Computed values

Within Stillinger-Weber (force field), CdHg3S2Se2 (P3m1) is found to have a second-order elastic constant C44 of 21.88 GPa.
Co2NiPd (P-6m2) was studied in EAM (force field), where its second-order elastic constant C44 equals 56.27 GPa, its Poisson's ratio (Hill) equals 0.343, its speed of sound (longitudinal, polycrystalline) equals 5.130 km/s, its transverse elastic wave velocity in the polycrystal equals 2.509 km/s and its Debye temperature from elastic constants equals 364.6 K.
Within SevenNet-l3i5+D3(BJ) (machine-learned potential), As2GaIn (P3m1) is found to have a second-order elastic constant C44 of 21.75 GPa, a Poisson's ratio (Hill) of 0.304, an empirical Vickers hardness estimate of 3.687 GPa, a speed of sound (longitudinal, polycrystalline) of 4.014 km/s, a transverse elastic wave velocity in the polycrystal of 2.128 km/s and a Debye temperature from elastic constants of 239.8 K.
Al5NiRu (R3m) was studied in PET-OMat-S (machine-learned potential), where its second-order elastic constant C44 equals 31.73 GPa, its Poisson's ratio (Hill) equals 0.347, its speed of sound (longitudinal, polycrystalline) equals 5.844 km/s, its transverse elastic wave velocity in the polycrystal equals 2.830 km/s and its Debye temperature from elastic constants equals 386.6 K.
Within EAM (force field), Fe2CoNi (R3m) is found to have a second-order elastic constant C44 of 40.60 GPa, a Poisson's ratio (Hill) of 0.354, a speed of sound (longitudinal, polycrystalline) of 4.876 km/s, a transverse elastic wave velocity in the polycrystal of 2.319 km/s and a Debye temperature from elastic constants of 345.8 K.
Hg7MgO8 (P3m1) was studied in SevenNet-0 (machine-learned potential), where its second-order elastic constant C44 equals 8.88 GPa, its Poisson's ratio (Hill) equals 0.431, its speed of sound (longitudinal, polycrystalline) equals 3.274 km/s, its transverse elastic wave velocity in the polycrystal equals 1.137 km/s and its Debye temperature from elastic constants equals 147.9 K.
Mn2RhPd (P4/mmm) was studied in PET-OMat-S (machine-learned potential) (remark: not the ground state), where its second-order elastic constant C44 equals 85.42 GPa, its Poisson's ratio (Hill) equals 0.279, its speed of sound (longitudinal, polycrystalline) equals 4.874 km/s, its transverse elastic wave velocity in the polycrystal equals 2.699 km/s and its Debye temperature from elastic constants equals 365.6 K.
CHf4In2N (P-3m1) was studied in PET-OMat-S (machine-learned potential), where its second-order elastic constant C44 equals 79.92 GPa.
Within SevenNet-0 (machine-learned potential), BaPbS2 (R-3m) is found to have a second-order elastic constant C44 of 28.87 GPa, a Poisson's ratio (Hill) of 0.302, a speed of sound (longitudinal, polycrystalline) of 3.682 km/s, a transverse elastic wave velocity in the polycrystal of 1.960 km/s and a Debye temperature from elastic constants of 209.1 K.
Within PET-OMat-S (machine-learned potential), AlGaIn3N5 (R3m) is found to have a second-order elastic constant C44 of 55.27 GPa, a Poisson's ratio (Hill) of 0.289, an empirical Vickers hardness estimate of 10.07 GPa, a speed of sound (longitudinal, polycrystalline) of 6.113 km/s, a transverse elastic wave velocity in the polycrystal of 3.329 km/s and a Debye temperature from elastic constants of 457.6 K.
Within PET-MAD-S 1.6 (machine-learned potential), Al5GeSn2 (P3m1) is found to have a second-order elastic constant C44 of 9.72 GPa, a Poisson's ratio (Hill) of 0.389, a speed of sound (longitudinal, polycrystalline) of 4.222 km/s, a transverse elastic wave velocity in the polycrystal of 1.802 km/s and a Debye temperature from elastic constants of 215.2 K.
Within DFT-r2SCAN, Ni3Sb (Pm-3m) is found to have a second-order elastic constant C44 of 72.33 GPa, a Poisson's ratio (Hill) of 0.341, a speed of sound (longitudinal, polycrystalline) of 5.298 km/s, a transverse elastic wave velocity in the polycrystal of 2.603 km/s and a Debye temperature from elastic constants of 374.1 K.